Computed values

DFT (PBEsol) predicts that cubic TiSb (space group P213, cubic) has a density ρ of 7.395 g cm⁻³, a mean NN distance of 2.764 angstrom, a lattice parameter a of 5.341 angstrom and a mean distance d_avg of the 13 nearest atoms from the Ti site of 3.056 angstrom.

DFT (PBEsol) gives tetragonal LaCu2O4 (space group I41/a, tetragonal) a density ρ of 6.621 g cm⁻³, a mean NN distance of 1.966 angstrom, a lattice parameter a of 5.840 angstrom, a lattice parameter c of 9.707 angstrom and a mean distance d_avg of the 8 nearest atoms from the La site of 2.499 angstrom.

r2SCAN+D3(BJ) predicts that SeO2 (space group P21) has a density ρ of 4.014 g cm⁻³, a mean NN distance of 1.691 angstrom, a β (conventional cell) of 92.28 degrees and a mean distance d_avg of the 2 nearest atoms from the Se site of 1.721 angstrom. Measurements on SeO2 (selenolite, tetragonal, P42/mbc) find a density of 4.161 g/cm³ (299 K, X-ray diffraction).

HSE06 hybrid DFT predicts that Li3CuI4 (space group Amm2) has a density ρ of 3.905 g cm⁻³, a mean NN distance of 2.701 angstrom, a lattice parameter a of 4.450 angstrom, a length of lattice vector b of 8.939 angstrom, a lattice parameter c of 12.66 angstrom and a mean distance d_avg of the 4 nearest atoms from the Cu site of 2.671 angstrom.

r2SCAN meta-GGA gives orthorhombic Nb3Al4 (space group Immm, orthorhombic) a density ρ of 5.564 g cm⁻³, a mean NN distance of 2.646 angstrom, a lattice parameter a of 2.888 angstrom, a length of lattice vector b of 4.415 angstrom, a lattice parameter c of 18.10 angstrom and an average first-shell bond length around the Al site of 2.570 angstrom.

r2SCAN meta-GGA gives monoclinic Mg2ZrMnN4 (space group P2/m, monoclinic) a density ρ of 5.040 g cm⁻³, a mean NN distance of 2.131 angstrom, a lattice parameter a of 5.274 angstrom, a length of lattice vector b of 3.097 angstrom, a lattice parameter c of 5.362 angstrom and a β (conventional cell) of 109.4 degrees.

DFT (PBEsol) gives La2PdNiBi2 (space group P-6m2) a density ρ of 9.557 g cm⁻³, a mean NN distance of 2.890 angstrom, a lattice parameter a of 4.616 angstrom, a lattice parameter c of 8.105 angstrom and a mean distance d_avg of the 3 nearest atoms from the Bi site of 2.665 angstrom.

r2SCAN meta-GGA gives Au2InSb (space group P4/mmm) a density ρ of 11.39 g cm⁻³, a mean NN distance of 2.839 angstrom, a lattice parameter a of 4.015 angstrom, a lattice parameter c of 5.704 angstrom and a mean distance d_avg of the 6 nearest atoms from the In site of 2.843 angstrom.

r2SCAN meta-GGA gives hexagonal TiCo3B2 (space group P6/mmm, hexagonal) a density ρ of 7.113 g cm⁻³, a mean NN distance of 2.129 angstrom, a lattice parameter a of 4.786 angstrom, a lattice parameter c of 2.899 angstrom and a mean distance d_avg of the 20 nearest atoms from the Ti site of 2.797 angstrom.

DFT (PBEsol) predicts that rhombohedral SmLiO2 (space group R-3m, rhombohedral) has a density ρ of 4.983 g cm⁻³, a mean NN distance of 1.919 angstrom, a lattice parameter a of 3.558 angstrom, a lattice parameter c of 17.27 angstrom and a mean distance d_avg of the 2 nearest atoms from the Li site of 1.782 angstrom. Experiment gives SmLiO2 (δ, P21/c) a density of 6.64 g/cm³ (powder, from unit cell).

r2SCAN meta-GGA gives monoclinic Au8Zn2Ga (space group C2/m, monoclinic) a density ρ of 15.81 g cm⁻³, a mean NN distance of 2.659 angstrom, a β (conventional cell) of 104.9 degrees and a mean distance d_avg of the 12 nearest atoms from the Ga site of 2.948 angstrom.

r2SCAN meta-GGA gives trigonal SbGa3N2P2 (space group P3m1, trigonal) a density ρ of 5.272 g cm⁻³, a mean NN distance of 2.081 angstrom, a lattice parameter a of 3.303 angstrom, a lattice parameter c of 14.03 angstrom and an average first-shell bond length around the Ga site of 1.997 angstrom.

r2SCAN meta-GGA gives cubic BP a density ρ of 2.982 g cm⁻³, a mean NN distance of 1.962 angstrom, a lattice parameter a of 4.532 angstrom and a mean distance d_avg of the 4 nearest atoms from the P site of 1.962 angstrom. Measurements on it find a density of 2.9 g/cm³ and a = 4.538 Å (zincblende, 298 K).

HSE06 hybrid DFT gives cubic perovskite BaSiO3 (space group Pm-3m) a density ρ of 6.589 g cm⁻³, a mean NN distance of 2.044 angstrom, a lattice parameter a of 3.775 angstrom and a mean distance d_avg of the 12 nearest atoms from the Ba site of 2.669 angstrom. Experimentally, BaSiO3 (monoclinic) has a density of 4.4 g/cm³.

HSE06 hybrid DFT predicts that Mg2SiGeO6 (space group C2/m) has a density ρ of 4.755 g cm⁻³, a mean NN distance of 1.866 angstrom, a lattice parameter a of 9.209 angstrom, a length of lattice vector b of 2.742 angstrom, a lattice parameter c of 6.787 angstrom and a β (conventional cell) of 91.52 degrees.

r2SCAN meta-GGA gives KLiSn4Cl10 (space group I422) a density ρ of 3.372 g cm⁻³, a mean NN distance of 2.706 angstrom, a lattice parameter a of 7.873 angstrom, a lattice parameter c of 13.91 angstrom and an average first-shell bond length around the Cl site of 2.810 angstrom.

r2SCAN meta-GGA gives orthorhombic Sr4In2Hg6Sn3Ge5 (space group Fmm2, orthorhombic) a density ρ of 7.867 g cm⁻³, a mean NN distance of 2.881 angstrom, a lattice parameter a of 9.158 angstrom, a length of lattice vector b of 10.09 angstrom, a lattice parameter c of 22.87 angstrom and an average first-shell bond length around the Hg site of 2.897 angstrom.

r2SCAN+rVV10 predicts that trigonal Ga2BN2Sb (space group P3m1, trigonal) has a density ρ of 5.930 g cm⁻³, a mean NN distance of 1.931 angstrom, a lattice parameter a of 3.180 angstrom, a lattice parameter c of 19.19 angstrom and an average first-shell bond length around the Ga site of 1.951 angstrom.

r2SCAN meta-GGA gives tetragonal Zr2PdSi2 (space group P4/mbm, tetragonal) a density ρ of 6.762 g cm⁻³, a mean NN distance of 2.540 angstrom, a lattice parameter a of 6.461 angstrom, a lattice parameter c of 4.060 angstrom and a mean distance d_avg of the 15 nearest atoms from the Zr site of 3.065 angstrom.

r2SCAN meta-GGA predicts that tetragonal BaSrPb (space group P4/nmm, tetragonal) has a density ρ of 5.475 g cm⁻³, a mean NN distance of 3.438 angstrom, a lattice parameter a of 5.495 angstrom, a lattice parameter c of 8.682 angstrom and a mean distance d_avg of the 4 nearest atoms from the Sr site of 3.422 angstrom.

r2SCAN meta-GGA predicts that NiPb4 (space group P3121) has a density ρ of 11.33 g cm⁻³, a mean NN distance of 2.804 angstrom, a lattice parameter a of 7.050 angstrom, a lattice parameter c of 9.066 angstrom and an average first-shell bond length around the Pb site of 3.075 angstrom.

r2SCAN meta-GGA predicts that monoclinic Ag4SeF2 (space group P21/m, monoclinic) has a density ρ of 7.427 g cm⁻³, a mean NN distance of 2.320 angstrom, a lattice parameter a of 6.104 angstrom, a length of lattice vector b of 5.726 angstrom, a lattice parameter c of 7.566 angstrom and a β (conventional cell) of 112.0 degrees.

r2SCAN meta-GGA gives monoclinic ordered Hf2.5Zr0.5C (space group C2, monoclinic) a density ρ of 11.52 g cm⁻³, a mean NN distance of 2.270 angstrom, a lattice parameter a of 9.807 angstrom, a length of lattice vector b of 5.626 angstrom, a lattice parameter c of 6.181 angstrom and a β (conventional cell) of 121.6 degrees.

DFT (PBEsol) predicts that monoclinic TlInZn2Bi2 (space group Cm, monoclinic) has a density ρ of 9.483 g cm⁻³, a mean NN distance of 2.801 angstrom, a lattice parameter a of 11.80 angstrom, a length of lattice vector b of 16.33 angstrom, a lattice parameter c of 8.220 angstrom and a β (conventional cell) of 129.9 degrees.

r2SCAN meta-GGA gives tetragonal CoIrAgAl3 (space group I4/mmm, tetragonal) a density ρ of 8.805 g cm⁻³, a mean NN distance of 2.558 angstrom, a lattice parameter a of 4.040 angstrom and a mean distance d_avg of the 8 nearest atoms from the Ir site of 2.529 angstrom.

r2SCAN meta-GGA predicts that tetragonal LuFeC2 (space group P4/nmm, tetragonal) has a density ρ of 9.552 g cm⁻³, a mean NN distance of 1.814 angstrom, a lattice parameter a of 3.411 angstrom, a lattice parameter c of 7.616 angstrom and a mean distance d_avg of the 4 nearest atoms from the Fe site of 2.142 angstrom.

r2SCAN meta-GGA gives tetragonal VMnNi2 (space group I4/mmm, tetragonal) (remark: doubtful) a density ρ of 7.950 g cm⁻³, a mean NN distance of 2.523 angstrom, a lattice parameter a of 3.569 angstrom, a lattice parameter c of 7.324 angstrom and a mean distance d_avg of the 12 nearest atoms from the V site of 2.545 angstrom.

HSE06 hybrid DFT gives orthorhombic Ca3PSb (space group Pmmn, orthorhombic) a density ρ of 3.121 g cm⁻³, a mean NN distance of 2.944 angstrom, a lattice parameter a of 4.503 angstrom, a length of lattice vector b of 7.134 angstrom, a lattice parameter c of 9.040 angstrom and a mean distance d_avg of the 3 nearest atoms from the Ca site of 2.964 angstrom.

r2SCAN meta-GGA predicts that orthorhombic PtSn4 (space group Ccce, orthorhombic) has a density ρ of 9.305 g cm⁻³, a mean NN distance of 2.801 angstrom, a min. Pt–1NN distance of 2.801 angstrom and a longest Pt bond length in the first coordination shell of 2.814 angstrom.

HSE06 hybrid DFT predicts that CaWSe4 (space group P2/c) has a density ρ of 5.867 g cm⁻³, a mean NN distance of 2.511 angstrom, a lattice parameter a of 6.690 angstrom, a length of lattice vector b of 7.047 angstrom, a lattice parameter c of 6.669 angstrom and a β (conventional cell) of 103.6 degrees.

DFT (PBEsol) gives tetragonal V4FeIr5 (space group P4/mmm, tetragonal) a density ρ of 15.24 g cm⁻³, a mean NN distance of 2.637 angstrom, a lattice parameter a of 2.700 angstrom, a lattice parameter c of 18.25 angstrom and a mean distance d_avg of the 12 nearest atoms from the Fe site of 2.645 angstrom.

r2SCAN meta-GGA predicts that monoclinic Pd5Pt4 (space group C2/m, monoclinic) has a density ρ of 16.05 g cm⁻³, a mean NN distance of 2.758 angstrom, a lattice parameter a of 8.724 angstrom, a length of lattice vector b of 3.920 angstrom, a lattice parameter c of 8.345 angstrom and a β (conventional cell) of 107.8 degrees.